Computed values

Compound  Symmetry  Functional  Result
MgZn₂Cl₆  Ibam, #72  r²SCAN+rVV10 shifted to the HSE06 gap  refractive index at long wavelengths 1.66; electronic permittivity 2.77; refractive index at 589 nm 1.69; birefringence at long wavelengths 0.023; birefringence at 589 nm 0.024; Abbe number 45
YScMgGa  F-43m, #216  r2SCAN meta-GGA  colour CIELAB (L*) 79; colour CIELAB (a*) 2; colour CIELAB (b*) 1; colour CIELAB (C*) 2
CuSc₂(P₂O₇)₂  P2₁/c, #14  HSE06 hybrid DFT  calculated band gap 4.14 eV
CaAgMnCl₆  P-31c, #163  r²SCAN+U  volume 24.1 Å³ per atom
I  Immm  r²SCAN+rVV10  nearest neighbours (I–I) 2.94 Å
Na₄LaNp₃Se₈  R-3m, #166  r²SCAN+rVV10  effective density of valence states at 300 K 8.1e+19 per cm³; distance to the next valence band of its spin 0.00 eV; distance to the valence top of the other spin 1.66 eV
Pd₂AlBi  P4/mmm, #123  r2SCAN meta-GGA  unscreened plasma energy of free electrons 6.35 eV; least unscreened plasma energy over polarisations 4.96 eV; lowest plasmon 11.62 eV; plasmonic quality −ε1/ε2 at 633 nm 0.18; sunlight absorbed by an opaque piece 34 %; daylight through a 10 nm film 18 %
ScNbRu₂  Pmma, #51  r2SCAN meta-GGA  mean Bader charge (Sc) 1.52 e; mean Bader charge (Nb) 1.21 e; mean Bader charge (Ru) -1.37 e
BaTi₃Bi₄  Fmmm, #69  r²SCAN+rVV10  width of hyperbolic range 0.06 eV; mean interband ε2 from 800 to 2500 nm 23
Hf3PdN  Cmcm  r2SCAN meta-GGA  absorption of a small sphere in water (400 to 700 nm) 20 μm²/μm³; absorption of a small sphere in water (700 to 1350 nm) 5.1 μm²/μm³
Nb₇W  I4/mmm, #139  r2SCAN meta-GGA  permittivity at 633 nm (ε1) -2.2; permittivity at 633 nm (ε2) 21
K₄SrSi₃O₉  Ama2, #40  r²SCAN shifted to the HSE06 gap  onset of direct absorption at 1 per μm 6.74 eV; calculated onset above band gap 0.77 eV; onset of direct absorption at 10 per μm 7.79 eV; direct absorption at 589 nm 0.00 per μm; efficiency of an ideal solar cell 0.5 μm thick by direct absorption 0.0 %
K₂LiVO₄  C2/m, #12  r2SCAN meta-GGA  elastic constant (C44) 10.3 GPa; elastic constant (C55) 31.5 GPa; elastic constant (C66) 25.6 GPa; elastic constant (C15) -2.9 GPa; elastic constant (C25) -2.4 GPa; elastic constant (C35) -0.5 GPa
Ag₂Ni₃F₈  C2/m, #12  r²SCAN+U  magnetic moment 0.46 μB per atom
RhPd₃Cu₂  P4/mmm, #123  r2SCAN meta-GGA  field gradient Vzz (Rh) -2.74 ×10²¹ V/m²; field gradient's asymmetry (Rh) 0.00; field gradient Vzz (Cu) -0.33 ×10²¹ V/m²; field gradient's asymmetry (Cu) 0.00; quadrupole coupling size (Cu) 1.74 MHz; highest NQR line (Cu) 0.871 MHz
ZnSe2O5  C2/c  r2SCAN meta-GGA  electron mass (along b) 0.89 m_e; electron mass (along [10−1]) 1.6 m_e; electron mass (at 19° from [101]) 6.0 m_e